Simulation summary

aluminum tantalum carbide (Al4Ta3C6) in #166
functional: DFT (PBEsol)
density of states N(E) averaged over approximately EF ± 0.4 eV: 0.216 states/eV per atom

lanthanum lead antimonide (La4PbSb2) in #122, +0.8% biaxial strain in the (001) plane
functional: SCAN
remark: doubtful: the average over energy may be far from the value at the Fermi level itself, and can even change the other way
density of states N(E) averaged over approximately EF ± 0.4 eV: 0.832 states/eV per atom